Simulation summary

| compound | symmetry | case | theory | remark | substitution energy E_sub [eV] |
|---|---|---|---|---|---|
| TiSn3S7Te | P3m1, #156 | As(S) defect (site 2 of 7), 1-in-21 replacement | PET-OMAD-S (machine-learned potential) | doubtful: it includes the strain energy of another functional's geometry | 1.8 |
| Ti-Ni compound TiNi7 | Fm-3m, #225 | vanadium atom occupying a Ti lattice site, 1-in-4 replacement | r²SCAN+rVV10 | doubtful: it includes the strain energy of another functional's geometry | 0.8 |